Computed values

gas-phase reaction SiCl3(O2CH)⁻ → SiCl3 + O2CH⁻ | ωB97M-V//ωB97X-D3(BJ) (remark: not checked against measurements) | dissociation energy at 0 K: 2.36 eV
gas-phase dissociation Hf(SiH3)(OMe)3⁺ → Hf(OMe)3⁺ + SiH3 | ωB97M-V//ωB97X-D3(BJ) (remark: not checked against measurements) | dissociation energy at 0 K: 0.92 eV
gas-phase fragmentation pathway [BeBr]⁻ → [Br]⁻ + Be | ωB97M-V//ωB97X-D3(BJ) (remark: not checked against measurements) | dissociation energy at 0 K: 1.12 eV
removal of one neutral bromine atom from TaCl4Br⁺ in vacuum to leave TaCl4⁺ | ωB97M-V//ωB97X-D3(BJ) (remark: not checked against measurements) | dissociation energy at 0 K: 0.22 eV
gas-phase dissociation 4-MeOC6H4NH2⁻ (in loosely held pieces) → C6H6N (SMILES Nc1cc[c]cc1) + OCH3⁻, parent molecule: 4-methoxyaniline | ωB97M-V//ωB97X-D3(BJ) (remark: not checked against measurements; the ion is at best metastable) | dissociation energy at 0 K: 2.25 eV
gas-phase dissociation HfMe(NMe2)⁻ → HfMe + NMe2⁻ | ωB97M-V//ωB97X-D3(BJ) (remark: not checked against measurements; more diffuse functions might bind the anion more) | dissociation energy at 0 K: 3.56 eV
dissociation of gaseous H2NCH2CH2NH2⁺ into isomerized NH2CH2CH2NH⁺ and atomic H, parent molecule: ethylenediamine | ωB97M-V//ωB97X-D3(BJ) (remark: not checked against measurements) | dissociation energy at 0 K: 1.16 eV
MoO2⁺ formation via neutral loss of NH2 from MoO2(NH2)⁺ in the gas phase | ωB97M-V//ωB97X-D3(BJ) (remark: not checked against measurements) | dissociation energy at 0 K: 4.21 eV
gas-phase reaction GaF(OH)2⁻ → GaF(OH) + OH⁻ | ωB97M-V//ωB97X-D3(BJ) (remark: not checked against measurements) | dissociation energy at 0 K: 3.48 eV
gas-phase dissociation CF2=CFCH=CH2⁺ → CH2CHCCF2 + F⁺, parent molecule: 1,1,2-trifluoro-1,3-butadiene | ωB97M-V//ωB97X-D3(BJ) (remark: not checked against measurements) | dissociation energy at 0 K: 13.52 eV
the gas-phase dissociation Hf(SiMe3)(OMe)3⁻ → Hf(OMe)3⁻ + SiMe3 | ωB97M-V//ωB97X-D3(BJ) (remark: not checked against measurements; the ion is at best metastable; a dipole-bound anion wouldn't show in this basis) | dissociation energy at 0 K: 2.16 eV
the gas-phase dissociation TaF5(C2H4)⁺ (in loosely held pieces) → TaF5 + C2H4⁺ | ωB97M-V//ωB97X-D3(BJ) (remark: not checked against measurements; DFT may falsely share the charge between the ion's pieces) | dissociation energy at 0 K: 0.52 eV
gas-phase dissociation GeMe3(OSiMe3)⁺ → GeMe3⁺ + OSiMe3 | ωB97M-V//ωB97X-D3(BJ) (remark: not checked against measurements) | dissociation energy at 0 K: 2.21 eV
the gas-phase dissociation AcOnBu⁻ (in loosely held pieces) → CH3CH2CH2CH2O⁻ + CH3CO, parent molecule: butyl acetate | ωB97M-V//ωB97X-D3(BJ) (remark: not checked against measurements; the ion is at best metastable) | dissociation energy at 0 K: 2.30 eV
gas-phase fragmentation of the TaHCl⁻ anion to H⁻ and neutral TaCl | ωB97M-V//ωB97X-D3(BJ) (remark: not checked against measurements; includes a large, rough spin-orbit shift; a ground state's spin is unsure) | dissociation energy at 0 K: 3.48 eV
gas-phase dissociation AlMe2(tBu)⁻ → AlMe(tBu) + CH3⁻ | ωB97M-V//ωB97X-D3(BJ) (remark: not checked against measurements; the ion is at best metastable) | dissociation energy at 0 K: 3.54 eV
gas-phase dissociation WOCl4(NCMe)⁺ → WOCl3(NCMe) + Cl⁺, NCMe: acetonitrile | ωB97M-V//ωB97X-D3(BJ) (remark: not checked against measurements) | dissociation energy at 0 K: 5.82 eV
the gas-phase dissociation InH(NMe2)⁺ → In(NMe2)⁺ + H | ωB97M-V//ωB97X-D3(BJ) (remark: not checked against measurements) | dissociation energy at 0 K: 1.50 eV
gas-phase dissociation InMe2(NHMe)⁻ → InMe(NHMe) + CH3⁻ | ωB97M-V//ωB97X-D3(BJ) (remark: not checked against measurements) | dissociation energy at 0 K: 2.90 eV
gas-phase dissociation Zn(SMe)2⁺ → Zn(SMe) + SMe⁺ | ωB97M-V//ωB97X-D3(BJ) (remark: not checked against measurements) | dissociation energy at 0 K: 3.77 eV
the gas-phase dissociation HfCl3(OAc)⁻ → HfCl3⁻ + OAc | ωB97M-V//ωB97X-D3(BJ) (remark: not checked against measurements) | dissociation energy at 0 K: 5.30 eV
gas-phase dissociation RuH2(CO)4⁺ (rearranged) → RuH2(CO)3⁺ (rearranged) + CO | ωB97M-V//ωB97X-D3(BJ) (remark: not checked against measurements; far from the other functionals) | dissociation energy at 0 K: 1.17 eV
gas-phase dissociation ZrCl2(OtBu)⁺ → ZrCl(OtBu)⁺ + Cl | ωB97M-V//ωB97X-D3(BJ) (remark: not checked against measurements) | dissociation energy at 0 K: 4.69 eV
gas-phase dissociation TiMeCl2⁻ → TiCl2 + CH3⁻ | ωB97M-V//ωB97X-D3(BJ) (remark: not checked against measurements) | dissociation energy at 0 K: 4.03 eV
gas-phase dissociation GaCl(NEt2)⁺ → Ga(NEt2) + Cl⁺ | ωB97M-V//ωB97X-D3(BJ) (remark: not checked against measurements; the ion is at best metastable) | dissociation energy at 0 K: 8.74 eV
the gas-phase dissociation Fe(CO)4(NCMe)⁻ (in loosely held pieces) → Fe(CO)3(NCMe)⁻ + CO, NCMe: acetonitrile | ωB97M-V//ωB97X-D3(BJ) (remark: not checked against measurements; the double hybrid and the other functionals disagree) | dissociation energy at 0 K: 1.93 eV
gas-phase dissociation ZnMe(GeH3)⁺ → Zn(GeH3) + CH3⁺ | ωB97M-V//ωB97X-D3(BJ) (remark: not checked against measurements) | dissociation energy at 0 K: 4.16 eV
gas-phase dissociation InMe2(NiPr2)⁻ → InMe2⁻ + NiPr2 | ωB97M-V//ωB97X-D3(BJ) (remark: not checked against measurements) | dissociation energy at 0 K: 1.75 eV
gas-phase dissociation MoO2(OMe)⁻ → MoO2⁻ + OCH3 | ωB97M-V//ωB97X-D3(BJ) (remark: not checked against measurements) | dissociation energy at 0 K: 4.19 eV
gas-phase dissociation HfCl3(NHtBu)⁻ → HfCl2(NHtBu)⁻ + Cl | ωB97M-V//ωB97X-D3(BJ) (remark: not checked against measurements) | dissociation energy at 0 K: 5.07 eV
gas-phase dissociation CuF(dmap)⁺ → Cu(dmap) + F⁺, dmap: 1-dimethylamino-2-propoxo | ωB97M-V//ωB97X-D3(BJ) (remark: not checked against measurements; the double hybrid and the other functionals disagree; a ground state's spin is unsure; the ion is at best metastable) | dissociation energy at 0 K: 13.30 eV
the gas-phase dissociation MoO2EtCl⁻ → Mo(O)EtCl⁻ (rearranged) + O | ωB97M-V//ωB97X-D3(BJ) (remark: not checked against measurements; unsure, as CCSD(T) disagrees) | dissociation energy at 0 K: 6.00 eV